1. cubic TiC, uniaxially strained by -0.5% along [110]: TM DOS near E$_F$ (about ±0.2 eV) 0.143 states/eV per atom, elastic strain energy 0.429 meV/atom, uniaxial tensile stress (negative in compression) -1.844 GPa
2. K$_2$SI$_3$Br$_3$ (Fmm2, #42): rMS-RPBEl (remark: doubtful) hole effective mass (harmonic mean over directions) 0.872 m0
3. Hf2FeN (R-3m): DFT (r2SCAN) DOS near E$_F$ (about ±0.2 eV) 0.480 states/eV per atom, mean magnitude of the group velocity on the Fermi surface 3.105 10⁵ m/s, spin polarization around the Fermi energy 40.28 %, maximum local spin moment 2.071 μB
4. Ca$_2$GeS$_3$ (C2/c, #15): DFT-LDA bulk modulus 64 GPa
5. RhCu$_2$Al$_4$ (Cmmm, #65): BEEF-vdW DOS near E$_F$ (about ±0.2 eV) 0.258 states/eV per atom, VRH shear modulus G 76.44 GPa, Hill Young's modulus E$_H$ 190.2 GPa, ν (Hill average) 0.244, longitudinal sound velocity v$_l$ (polycrystalline) 6.445 km/s, polycrystalline transverse sound velocity 3.748 km/s
6. Lu$_2$Pt$_5$Si$_2$ (P4/mmm, #123): DFT (PBEsol) (remark: without LO-TO splitting) highest-frequency Γ mode without LO–TO splitting 501 1/cm
7. CdAl$_2$O$_4$ (P-42m, #111): rSCAN formation energy -2.64 eV atom⁻¹; vs observed: CdAl2O4 (phase not stated): formation enthalpy -1919 kJ/mol (298 K)
8. Ge$_5$SnS$_5$Se (P3m1, #156), external pressure of 4.5 GPa: DFT (PBEsol) ΔV/V -6.660 %
9. PbZnSe$_2$ (I-42d, #122): DFT (PBEsol) m$_e$* 0.32 m0
10. cerium gallate (CeGaO₃) (No. 221): DFT (PBEsol) crystallographic density D$_x$ 7.533 g cm⁻³, average nearest-neighbour interatomic distance 2.082 Å, unit-cell edge length a 3.845 Å, average distance from the Ce site to its 12 nearest neighbors 2.719 Å; vs observed: a = 3.87 Å (cubic perovskite, 298 K); CeGaO3 (perovskite): density 7.333 g/cm³ (from unit-cell volume)
11. YRu₃AlBi (P6̄m2): DFT (PBEsol) DOS near E$_F$ (about ±0.2 eV) 1.023 states/eV per atom, spin polarization around the Fermi energy -4.47 %, maximum local spin moment 0.129 μB
12. Hf$_9$Ta$_2$NbO$_3$ (P-3m1, #164): PBEsol+DMFT calculated E$_{gap}$ 0.00 eV
13. AgCr$_4$MnSe$_8$ (F-43m, #216), ε$_{biax}$ = -2.4% in the (001) plane: hybrid DFT (HSE06) magnetic moment per atom 1.14 μ_B/atom
14. In2Al2STe3 (P3m1), on the lattice of In2Ga2STe3: r2SCAN+D3(BJ) calculated E$_{gap}$ 0.80 eV
15. ScPdNS (P4/mmm, #123): DFT (r2SCAN) reflectance at 589 nm 50.10 %, real refractive index (589 nm) 1.364, absorption index k at 589 nm 2.312, real refractive index (193 nm) 1.788, absorption index k at 193 nm 1.768
16. Al$_3$BAs$_3$Sb (Amm2, #38): DFT (PBEsol) calculated direct band gap 0.691 eV
17. Fe2AgSe2 (I4/mmm): PET-OMat-S (machine-learned potential) volume 17.9 Å³ per atom
18. C$_6$H$_4$ClN$_3$ (P-1, #2), external pressure of 1 GPa: optPBE-vdW (remark: doubtful) hole effective mass (harmonic mean over directions) 3.928 m0
19. HfGa2-type TiAl$_2$, external pressure of 15 GPa: DFT (PBEsol) DOS near E$_F$ (about ±0.4 eV) 0.402 states/eV per atom
20. CaF2-type NiSi$_2$, ε$_{biax}$ = +1.5% in the (001) plane: DFT-LDA DOS near E$_F$ (about ±0.2 eV) 0.292 states/eV per atom, mean magnitude of the group velocity on the Fermi surface 6.650 10⁵ m/s, elastic strain energy 2.162 meV/atom, mean in-plane stress (negative in compression) 2.201 GPa
21. CsPbI$_3$ (Cmcm, #63), (001) biaxial strain, ε$_∥$ = +1.6%, ε$_⊥$ = 0: PET-OMAD-S (machine-learned potential) elastic strain energy 1.734 meV/atom, mean in-plane stress (negative in compression) 0.377 GPa
22. TiNb2Mo (Immm): MACE-MPA-0 (machine-learned potential) volume 17.2 Å³ per atom
23. ScRhPtSn (I-4m2, #119), ε$_{biax}$ = +4.5% in the (110) plane: PET-OMAD-S (machine-learned potential) elastic strain energy 56.03 meV/atom, mean in-plane stress (negative in compression) 11.43 GPa
24. Sc2AsSb (P4/mmm): MACE-MPA-0 (machine-learned potential) θ$_D$ from elastic constants 345.1 K